r2SCAN gives BaLaCl5 in #15 an E_form of -2.9 eV/atom.
r2SCAN gives BaGa3In in I4mm an E_form of -0.5 eV/atom.